Calculated properties

DFT-r2SCAN gives Ca<sub>2</sub>Au<sub>7</sub>Sn<sub>2</sub> in C2/m a calculated electronic band gap of 0.00 eV.
r2SCAN+rVV10 gives Y4Te2SeS in P2/m a calculated electronic band gap of 0.00 eV.
DFT-r2SCAN predicts that LaPtZn<sub>2</sub> in Cmcm has a calculated electronic band gap of 0.00 eV.
DFT-HSE06 predicts that Ho<sub>6</sub>WO<sub>12</sub> in R-3 (remark: 4f levels left out) has a calculated electronic band gap of 4.44 eV.